Calculated properties

(10-11)-oriented rhombohedral V2WMo2 surface (R-3m), 3.6 Å thick film | r²SCAN | surface energy 3.22 J/m²
triclinic Nb12Al13Co (P1), pair in the middle configuration | HSEsol | density of states within about 0.4 eV of the Fermi level 0.411 states/eV per atom
(1 0 0)-oriented tetragonal Fe2ZrSi2 surface (I4/mmm), 7.6 Å thick film | GGA-PBEsol | density of states within about 0.2 eV of the Fermi level 0.871 states/eV per atom | spin polarisation near the Fermi level -34.07 % | largest spin moment on one atom 1.440 μB
epsilon-iron, substitutional tantalum, on 1 of 36 sublattice sites | GGA-PBEsol (remark: doubtful: it relaxed to a cell whose proportions differ from the given one's by over 8%) | substitution energy 0.61 eV
rhombohedral YAu4Zn3 (R-3m), zirconium-on-yttrium substitution, on 1 of 4 sublattice sites | MACE-MPA-0 (machine-learned potential) | substitution energy 0.98 eV
RbFeS2O8 (P-3), N substituting for O (4-fold site), 1 in 24 | LDA (remark: not the ground state) | net spin moment of the cell 16 μB | largest spin moment on one atom 4.129 μB
Ti3Ir2NiIn2Al (Amm2) | r2SCAN-L | density of states within about 0.2 eV of the Fermi level 0.312 states/eV per atom
orthorhombic CsMg3CdAs3 (Pmm2), neutral cadmium vacancy defect, supercell size: 32 atoms, reference: pure elements | HSE (remark: doubtful: it includes the strain energy of another functional's geometry) | formation energy 2.70 eV
tetragonal Mg5Pd (P4/mmm) | HSEsol | density of states within about 0.4 eV of the Fermi level 0.304 states/eV per atom
monoclinic CdSnAsSb (Cm) | rev-vdW-DF2 | density of states within about 0.4 eV of the Fermi level 0.119 states/eV per atom
Mg3Y2Au4 (P-3m1), (11-20) surface, 9.5 Å film | r²SCAN | theoretical band gap 0.00 eV
AmSb (R-3m), Ga substituting for Sb, 1 in 14 | PBEsol+SOC | net spin moment of the cell 0.001 μB | largest spin moment on one atom 5.996 μB | largest orbital moment on one atom, in size 1.086 μB
(1 0 0)-oriented tetragonal ordered Sr0.5Ca0.5CrO4 surface (I-4m2), 11.1 Å thick film | r²SCAN | electron affinity 4.88 eV
SiC (P3m1), Be substituting for Si (site 1 of 5), 5% Be | rMS-RPBEl | reflectance at 589 nm 14.03 % | refractive index at 589 nm 2.187 | extinction coefficient at 589 nm 0.136 | refractive index at 193 nm 3.774 | extinction coefficient at 193 nm 1.419
tetragonal MnRh3Zn4 (P4/mmm), neutral rhodium vacancy defect (8-fold site), calculated in a cell of 32 atoms | GGA-PBEsol | density of states within about 0.4 eV of the Fermi level 0.544 states/eV per atom | spin polarisation near the Fermi level -20.74 % | net spin moment of the cell 13.94 μB | largest spin moment on one atom 3.257 μB
cubic TbCu4In (F-43m), zinc-on-copper substitution, on 1 of 16 sublattice sites | r²SCAN (remark: doubtful: it includes the strain energy of another functional's geometry) | substitution energy 0.18 eV